According to DFT-PBEsol, SrPdH6 (R-3m) (uniaxially strained by -2.25% along [0001]) has an energy relative to the unstrained structure of 0.845 meV/atom and a σ (uniaxial, tension positive) of -1.227 GPa.

According to MACE-MPA-0 (machine-learned potential), CuAu-ordered InGaP2 (P-4m2) (+1% uniaxial strain along [001], other dimensions held) has an energy relative to the unstrained structure of 0.786 meV/atom and a σ (uniaxial, tension positive) of 1.048 GPa.